Simulation summary

formula, symmetry, case, theory, remark, "bond distance r_Si–N (bond stretched most by the load, compressive strain 12%) [Å]", "bond distance r_Si–N (bond stretched most by the load, compressive strain 14%) [Å]", "bond distance r_Si–N (bond stretched most by the load, compressive strain 16%) [Å]", "bond distance r_Si–N (bond stretched most by the load, compressive strain 18%) [Å]", "bond distance r_Si–N (bond stretched most by the load, compressive strain 20%) [Å]", "bond distance r_Si–N (bond stretched most by the load, compressive strain 22%) [Å]"
Si3N4, P63/m, "β-Si3N4-type structure, in compression along [0001], other stresses relaxed", r²SCAN, past the first instability in r2SCAN, 1.726, 1.727, 1.726, 1.725, 1.725, 1.725